Calculated properties

Crystal	Case	Method	Remark	¹¹⁹Sn isotropic hyperfine parameter [MHz]	Anisotropic ¹¹⁹Sn hyperfine coupling constant b (A∥ = a + 2b) [MHz]
rutile SnO2	pair made of a N substitutional on O and a N substitutional on O (NO–NO), charge +1, spin 1/2, about C1 symmetry, nucleus: Sn with 5 O at 2.05 to 2.10 Å and 1 N at 2.17 Å, 2.95 Å from the atom with the most spin	PBEsol on HSE06 geometries	this charge is never the stable one; the isotropic part lacks core polarization	-466	-21.8